DFT results

Compound, Symmetry, Case, Theory, Total magnetic moment per atom [μ_B/atom]
molybdenum(IV) oxide (MoO2), -, "thin (100)-oriented layer, t ≈ 9 Å, outermost O atoms replaced with S", PW91, 0.32
CoPt2Ni2, Imm2, "(010) surface, 7.2 Å film", r²SCAN, 0.88
BiVP2Br2, No. 6, "2D form, number of layers: 1", HSEsol, 0.09
MnCoPtNi, No. 25, -, PBE, 1.54